Simulation summary

crystal, space group, case, theory, remark, result
the gas-phase dissociation MoO2Et⁺ → Mo(O)Et⁺ (rearranged) + O, -, -, ωB97M-V//ωB97X-D3(BJ), "not checked against measurements; unsure, as CCSD(T) disagrees; a ground state's spin is unsure", dissociation energy at 0 K 5.41 eV
"amorphous multicomponent oxide with In, Ga and Zn cations in a mole ratio of 1:1:2", -, "O atom (bonded to 1 Ga and 2 Zn; 3.03 Å from the defect) at an O vacancy holding one H (charge +1; as H on metal; the missing O was bonded to 1 In, 1 Ga and 1 Zn; nearest metals Ga at 1.6 Å, In at 2.1 Å, Zn at 2.4 Å, Zn at 3.2 Å and Zn at 3.3 Å)", HSE06 on r²SCAN geometries, such values missed their lab check; a learned potential made the glass, ¹⁷O C_Q 4.72 MHz
"m-phase Hf₀.₇₅Zr₀.₂₅O₂ (P21/c), uncompensated V_O site fraction 1.56%", -, "zero stress, one Hf₂₄Zr₈O₆₃ special quasirandom structure (SQS)", HSE06, not checked against measurements, direction-averaged clamped-strain static permittivity 17.4; mean optical dielectric constant 4.47; smallest principal value of ε_r^S (static) 14.6; middle eigenvalue of the static dielectric tensor at fixed strain 17.8; maximum principal value of the clamped static dielectric tensor (constant strain) 19.8
gaseous SiF3(dmp), -, name: (3-dimethylaminopropyl)trifluorosilane, binary-encounter-Bethe (BEB) theory on Hartree-Fock orbitals with an ωB97M-V threshold, not checked against measurements, "k_iz (Maxwellian, T_e = 2 eV) 1.8e-16 m³/s; k_iz (Maxwellian, T_e = 3 eV) 1.8e-15 m³/s; k_iz (Maxwellian, T_e = 5 eV) 1.5e-14 m³/s; k_iz (Maxwellian, T_e = 10 eV) 9.9e-14 m³/s"
isolated neutral He–Au diatomic system, -, in the lowest electronic state located, scalar-relativistic r²SCAN, -, highest occupied molecular orbital energy at a separation of 2.4 Å -6.13 eV; highest occupied molecular orbital energy at a separation of 2.6 Å -6.21 eV; highest occupied molecular orbital energy at a separation of 2.8 Å -6.26 eV
isolated slab with 8 metal-atom layers built from bulk P21/c ZrO₂ in the (-101) orientation, -, "O → 2 F substitution, 2 per 35 Å² on each side", r²SCAN+rVV10, not checked against measurements; the k-mesh can miss a band edge, E_ea relative to the bulk conduction-band edge (mean of both sides) 4.41 eV
w-Al₀.₈₃Sc₀.₁₇N:La with La at 4.17% of cation sites, -, "zero stress, one Al₃₈Sc₈La₂N₄₈ special quasirandom structure (SQS)", LDA, -, piezoelectrically stiffened longitudinal sound velocity along the c axis 9.12 km s⁻¹
GeSi₃, #115, "Fe substituting for Ge (Fe_Ge), atomically ordered alloy", HSE06, less sure for a partly filled d or f shell; this method missed its lab check, (0/-1) CTL above the VBM 0.60 eV; (0/-1) CTL below the CBM 0.32 eV
I⁻ production by DEA to gas-phase GeHI₃ with GeHI₂ as the neutral fragment, -, -, r²SCAN-D4//ωB97X-D3(BJ), not checked against measurements, thermochemical onset at 0 K -0.57 eV
dissociation of adsorbed C₂H₅ into adsorbed CH₃CH and an adsorbed H atom on Si-terminated PtSi(011) (axes b < a < c), -, -, RPBE//rev-vdW-DF2, -, forward activation barrier from the adsorbed reactant 1.98 eV
"a-InGaZnO₄ (low density, 4.75 g/cc)", -, "O atom (bonded to 1 Ga and 2 Zn; 3.88 Å from the defect) at an O vacancy holding one H (charge +1; as H on metal; the missing O was bonded to 2 In and 1 Ga; nearest metals Ga at 1.8 Å, In at 2.3 Å, In at 2.7 Å, Zn at 3.2 Å and In at 3.5 Å)", HSE06 on r²SCAN geometries, such values missed their lab check; a learned potential made the glass, ¹⁷O C_Q 3.87 MHz
the reaction Ta(HBr)N* → TaN* + HBr* on N-terminated ε-TaN(10-11), -, -, harmonic transition-state theory on RPBE//rev-vdW-DF2, further bonds break past the saddle, "log10 of the rate constant of the forward reaction in s⁻¹ at 200 °C 2.2; log10 of the rate constant of the forward reaction in s⁻¹ at 300 °C 4.0; log10 of the rate constant of the forward reaction in s⁻¹ at 400 °C 5.3; log10 of the reverse rate coefficient in s⁻¹ per surface site at 300 °C, for unit coverages of the reacting species 3.0"
(0001)-oriented Ru with a (2×2) superstructure of hcp-bound O (one O per four surface Ru atoms), -, "reaction Ru(EtCp)2 → Ru(EtCp)* + EtCp* (Ru(EtCp)2 = bis(ethylcyclopentadienyl)ruthenium), 1.01 nm² of surface per supercell", rev-vdW-DF2//r²SCAN+rVV10, r2SCAN+rVV10 missed its lab check on barriers; a structure isn't fully relaxed; crowded by its periodic images; the saddle may be that of another motion, activation energy E_a referenced to the adsorbed state 1.76 eV
hydroxylated β-Ga₂O₃(010) with 5.8 terminal and 5.8 bridging OH/nm², -, "reaction O-H* + Hf(NMe2)4 → O-Hf(NMe2)3* + HNMe2 (first ligand exchange), slab model with a 1.37 nm² lateral cell", rev-vdW-DF2//r²SCAN+rVV10, r2SCAN+rVV10 missed its lab check on barriers; a barrierless path may exist; a lower path may exist; other bonds change too, "E_a from the start of the path 0.15 eV; transition-state energy relative to the separated reactants -1.37 eV; reverse barrier from the adsorbed products 0.86 eV; energetic span δE, max(E_j − E_i) with state j after state i, desorption included 0.82 eV"
the reaction Co(iPr-dad)2(g) + Al(CH3CH(CH2)CH3)3(g) → CoAl(s) + 8 CH3CCH(g) + 4 HCN(g) + 23/2 H2(g), -, "iPr-dad: 1,4-diisopropyl-1,4-diazabutadiene", rev-vdW-DF2, "this method missed its lab check, putting depositions too far uphill", E_elec(products) − E_elec(reactants) 26.48 eV; Gibbs free energy change at 200 °C for gaseous reactants and products each at 1 bar 7.72 eV; Gibbs free energy change at 300 °C for gaseous reactants and products each at 1 bar 4.52 eV; Gibbs free energy change at 400 °C for gaseous reactants and products each at 1 bar 1.30 eV
gaseous SnEt2Cl2⁻, -, "doublet, anion of: dichlorodiethyltin", ωB97X-D3(BJ), -, Sn–C distance (center to ligand) 2.168 Å; Sn–Cl distance (center to ligand) 2.577 Å; ∠C–Sn–C 105 degrees; smallest C–Sn–Cl bond angle 95 degrees; maximum bond angle θ(C-Sn-Cl) 96 degrees; ∠Cl–Sn–Cl 162 degrees
wurtzite AlN, -, "N antisite on the Al site (N_Al), charge +1, spin 1/2, about Cs symmetry, nucleus: Al with 4 N at 1.85 to 1.98 Å, 2.8 Å from the atom with the most spin, mean of 2 alike", r²SCAN on HSE06 geometries, the isotropic part lacks core polarization, isotropic component of the aluminum-27 hyperfine interaction 35.8 MHz; axial hyperfine coupling constant b of ²⁷Al with A∥ = a + 2b 3.30 MHz
reaction between adsorbed Al(CH₃CH(CH₂)CH₃)3 and adsorbed CuI that yields adsorbed Al(CH₃CH(CH₂)CH₃)3I and an adsorbed Cu atom on the Al-terminated (001) surface of θ-CuAl₂, -, -, harmonic transition-state theory on RPBE//rev-vdW-DF2, "the surface itself rearranges; only an estimate, as no saddle converged; further bonds break past the saddle", "log10 of the reverse rate coefficient in s⁻¹ per surface site at 300 °C, for unit coverages of the reacting species -0.9"
Cu2O(100) with 5.6 bridging OH per nm² (a model of copper's native oxide), -, "inhibitor layer of trimethoxy(propyl)silane (bound by Si(nPr)(OMe)3 + H* → SiC5H13O2* + CH4O), 1.43 nm² cell", optB88-vdW//r²SCAN+rVV10, r2SCAN+rVV10 missed its lab check on layers' densities and losses; this layer may not form, maximum coverage before sites run out or added molecules gain over 0.5 eV less than the first 2.1 molecules per nm²
gas-phase reaction Sn(tBu)(NMe2)3 + H2O → Sn(NMe2)3(OH) + isobutane, -, -, transition-state theory on r²SCAN-D4//PBE0-D3(BJ), not checked against measurements; the barrier from the reactants' complex may be much higher, log10 of the rate per molecule in s⁻¹ at a co-reactant partial pressure of 100 Pa and 200 °C -12.2; log10 of the rate per molecule in s⁻¹ at a co-reactant partial pressure of 100 Pa and 300 °C -9.6; log10 of the rate per molecule in s⁻¹ at a co-reactant partial pressure of 100 Pa and 400 °C -7.8
the gas-phase dissociative ionization e⁻ + AlMe2(SH) → AlMe2⁺ + SH + 2 e⁻, -, -, PBE0-D3(BJ)//ωB97X-D3(BJ), not checked against measurements, thermochemical onset at 0 K 10.29 eV
polar orthorhombic (Pca21) Hf₀.₅Zr₀.₅O₂ with Sc on 3.12% of the cation sites and P on 3.12% of the cation sites, -, "0 GPa, Hf₁₅Zr₁₅ScPO₆₄ quasirandom supercell, single configuration, single domain, 1-axis on the long axis, 3-axis on the polarization vector as defined from cubic fluorite", r2SCAN, not checked against measurements, stiffness coefficient C11 326 GPa; stiffness coefficient C22 368 GPa; stiffness coefficient C33 367 GPa; stiffness coefficient C23 130 GPa; stiffness coefficient C13 102 GPa; stiffness coefficient C12 126 GPa
α-cristobalite SiO2(101) with 4.9 single silanols per nm², -, "reaction O-SiHMe2* + H → O-SiHMe(CH2)* + H2 (hydrogen abstraction by a radical; following O-H* + SiH2Me2 → O-SiHMe2* + H2; the grafted Si is bonded to one O of the surface), 1.63 nm² cell", r²SCAN+rVV10, no other adsorption site was searched, zero-point energy correction to the adsorption energy before reaction 0.02 eV
α-Al₂O₃, -, "complex formed by interstitial H and a native O interstitial (Hᵢ–Oᵢ), in the q = +1 charge state", r2SCAN, such values missed their lab check, initial-state O 1s core-level shift ΔE_B with respect to the perfect crystal for the atom at 0.7 Å from the defect centre 3.00 eV; initial-state O 1s core-level shift ΔE_B with respect to the perfect crystal for the atom at 1.7 Å from the defect centre 1.91 eV; initial-state O 1s core-level shift ΔE_B with respect to the perfect crystal for the atom at 1.8 Å from the defect centre 2.49 eV; initial-state O 1s core-level shift ΔE_B with respect to the perfect crystal for the atom at 2.2 Å from the defect centre 0.40 eV; initial-state O 1s core-level shift ΔE_B with respect to the perfect crystal for the atom at 2.3 Å from the defect centre 0.47 eV; initial-state O 1s core-level shift ΔE_B with respect to the perfect crystal for the atom at 2.4 Å from the defect centre 0.83 eV
"HNMe2 adsorbed on bare TiN(111), ending in Ti", -, "coverage 1.08 per nm², intact", r²SCAN+rVV10, "the slab's magnetism is unchecked; the slab's magnetism is probably much exaggerated; at best metastable, as a reacted form is lower in r2SCAN+rVV10", "Q_Bader(adsorbate), net -0.10 e; work function change upon adsorption -0.99 eV; absolute Hirshfeld spin moment of the adsorbate 0.26 μ_B"
bare Cu(111) slab, -, "Cl atom (bonded to 3 Cu of the surface; one of 2 alike) of reacted InCl3 (split into ClIn (on Cu) and 2 × Cl (on Cu)), adsorption density 1.14 nm⁻²", PBEsol ΔSCF on r²SCAN+rVV10 geometries, not checked against measurements; other products may be lower, ΔE_B(Cl 2p3/2) relative to In-bonded Cl in InCl₃ gas with the surface's pre-adsorption work function added -2.69 eV
the gas-phase reaction Nb(OEt)5 → Nb(OEt)4 + OEt, -, -, ωB97M-V//PBE0-D3(BJ), not checked against measurements, "bond dissociation energy at 298 K (as an enthalpy) 368.9 kJ mol⁻¹; ΔG (298 K, 1 bar) 304 kJ mol⁻¹; ΔG (500 K, 1 bar) 260 kJ mol⁻¹; ΔG (700 K, 1 bar) 216 kJ mol⁻¹"
TaSi₂, #180, Pt substituting for Si (Pt_Si), r2SCAN, not checked against measurements, "E_sol(Pt), μ_Pt = E_bulk(Pt), μ_Si = E_bulk(Si) 0.46 eV"
"polar orthorhombic (Pca21) HfO2 with Gd on 6.25% of the cation sites, Si on 3.12% of the cation sites and compensating vacancies on 1.56% of the O sites", -, "stress-free, one quasi-random Hf29Gd2SiO63 cell, uniform polarization reversal with the polar and spacer layers swapping roles", r²SCAN+rVV10, includes an atom's hop to another site, "average anion displacement during polarization switching, measured against the cations 0.484 Å; path-averaged effective charge of an anion -1.94 e"
gas-phase reaction Al(CH3CH(CH2)CH3)Cl2 → Al(CH3)Cl2 + CH3CHCH2, -, -, ωB97M-V//PBE0-D3(BJ), not checked against measurements, enthalpy of reaction at 298 K 80.0 kJ mol⁻¹
organosilicate glass (SiCOH) with two methyl groups to three Si (modelled as Si27C18O45H54), -, "reaction Si-CH3 + HBr → Si-Br + CH4 of one molecule with one Si-CH3 bond, at one 1.83 Å bond picked for a low transition state, with the attacked Si bonded to 3 O and 1 C, and the leaving C to 3 H and 1 Si at angles of 110°, 110° and 113° to the bond", r²SCAN+rVV10, not checked against measurements; the glass is a bond-switching model, energy of the pre-reaction complex relative to the gas-phase molecule and the bare glass -0.36 eV
gaseous PH2I, -, name: iodophosphine, binary-encounter-Bethe (BEB) theory on Hartree-Fock orbitals with an ωB97M-V threshold, not checked against measurements, "k_iz (Maxwellian, T_e = 2 eV) 5e-16 m³/s; k_iz (Maxwellian, T_e = 3 eV) 3.5e-15 m³/s; k_iz (Maxwellian, T_e = 5 eV) 2e-14 m³/s; k_iz (Maxwellian, T_e = 10 eV) 8.6e-14 m³/s"